DFT results

Task: estimate the r2SCAN result for monoclinic Ba<sub>5</sub>Bi<sub>2</sub>O<sub>10</sub> (No. 9) (evaluated at temperature T = 300 K).
Answer: frequency ω at which the normalized cumulative κ<sub>L</sub> reaches 50% 28 cm^-1 and frequency ω at which the normalized cumulative κ<sub>L</sub> reaches 90% 346 cm^-1